Computed values

1. Ni3P, (001) film, about 10 Å thick, with Pt for the outermost Ni: HISS density of electronic states g(E) within roughly 0.2 eV on either side of the Fermi level 0.293 states/eV per atom
2. Y6Ru5Ag (Immm), (001) surface, 14.3 Å film: r²SCAN theoretical VBM–CBM gap 0.00 eV
3. La4RhGa3 (Pmm2, #25), neutral La vacancy (V_La) (next to 5 Ga and 2 Rh), calculated in a cell of 32 atoms: PBEsol density of electronic states g(E) within roughly 0.4 eV on either side of the Fermi level 0.963 states/eV per atom
4. Ti8PbO9 (R3m, #160), intermediate pair configuration: r2SCAN+SOC density of electronic states g(E) within roughly 0.4 eV on either side of the Fermi level 0.291 states/eV per atom
5. chrome carbide (Cr3C2) (Cmcm, #63), W dopant on a Cr site (W_Cr) (site 1 of 2), substitution level 1/18: BEEF-vdW density of electronic states g(E) within roughly 0.4 eV on either side of the Fermi level 0.785 states/eV per atom
6. Mo2Ru3Co2 (P3m1, #156): MACE-MPA-0 (machine-learned potential) heat of formation 0.15 eV/atom
7. V6Cr5Al (Immm, #71): r²SCAN unit cell dimension a 4.106 Å, unit-cell edge length b 5.853 Å, unit-cell edge length c 12.44 Å
8. Cd3Hg2S5 (Imm2): Stillinger-Weber (force field) bulk modulus B 64 GPa
9. NbWS3Se (P21/m), sheet, 1 layer: LDA (remark: doubtful) electron work function 6.11 eV
10. HfTi2SiO8 (Cmm2): HISS+SOC theoretical VBM–CBM gap 4.19 eV
11. ordered Sn0.25Si0.75 (Pmmn, #59): HISS+SOC theoretical minimum direct band gap 1.172 eV
12. Pb6SnSe4Te3 (Cm), neutral Te vacancy (site 3 of 3), 42-atom cell, from the pure elements: HSE06 (remark: doubtful: it includes the strain energy of another functional's geometry) defect formation enthalpy ΔH_f 2.15 eV